crystal & space group & system & theory & remark & result \\
\hline
B2 IrAl & - & - & DFT-r2SCAN & - & bulk elastic modulus 252 GPa \\
TiPdAl2 & P4/mmm & - & DFT-r2SCAN & - & density of states at the Fermi level 0.50 per eV per atom \\
SrPtF$_5$ & No. 15 & - & DFT-r2SCAN & - & principal EFG component V$_{zz}$ at the Sr site 3.42 ×10²¹ V/m²; η$_Q$(Sr) 0.92; Sr quadrupolar coupling constant C$_Q$ (absolute value) 25.2 MHz; frequency of the uppermost Sr NQR line 3.90 MHz \\
Ti5Sn2C3 & R-3m & - & DFT-r2SCAN & - & formation energy -0.9 eV/atom \\
Mg$_{14}$CoMnO$_{16}$ & No. 123 & - & r²SCAN+U & - & ΔE$_{hull}$ 9 meV atom⁻¹; D$_{calc}$ 3.90 g/cm^3 \\
SrMgNiGa & R3m & - & DFT-r2SCAN & - & perceptual lightness L* 78; color coordinate a* -9; CIELAB b* 5; CIELAB chroma C* 10 \\
Sc$_2$Co$_3$Zn & No. 166 & - & DFT-r2SCAN & - & real part ε$_1$ of the complex permittivity for 633 nm light -2.6; imaginary part of the dielectric function at 633 nm 20 \\
Nb$_6$Ru$_5$Ir & No. 8 & 99Ru Mössbauer resonance & DFT-r2SCAN & - & average Mössbauer isomer shift (IS) referenced to ruthenium metal 0.02 mm/s \\
TlLaBr & No. 164 & - & r²SCAN+rVV10 shifted to the HSE06 gap & - & static refractive index n(0) 3.52; high-frequency dielectric constant 12.4; refractive index at a wavelength of 589 nm 3.97; birefringence in the long-wavelength limit 0.361; optical anisotropy Δn (589 nm) 0.532; absorption threshold for vertical transitions at α = 1 μm⁻¹ 1.37 eV \\
VIr$_3$In$_2$ & No. 123 & - & DFT-r2SCAN & - & ρλ figure of merit along the worst transport axis 18.8 ×10⁻¹⁶ Ω m² \\
LaCo2B6 & Immm & - & DFT-r2SCAN & metallic, and in good metals electrons carry most of the heat & B/G ratio 1.43; longitudinal speed of sound 8.31 km s⁻¹; shear sound velocity 5.00 km s⁻¹; average acoustic velocity 5.53 km s⁻¹; Debye temp. 785 K; κ$_L$,min 2.3 W/(m·K) \\
elpasolite Cs$_2$KTbCl$_6$ & - & - & r²SCAN+rVV10 & 4f levels left out & band gap pressure coefficient -2.7 meV/GPa; calculated volumetric deformation potential of the energy gap 0.06 eV; calculated volume deformation potential of the minimum direct band gap 0.06 eV; bulk modulus B 21.1 GPa \\